Simulation summary

Crystal	Symmetry	System	Method	Result
HfSiC2	Cm	-	PBEsol	volume 12.9 Å³/atom
trigonal Al1 C2 V1	P3m1, No. 156	(0001) biaxial strain, ε = +2%	PW91	density of states within about 0.2 eV of the Fermi level 0.238 states/eV per atom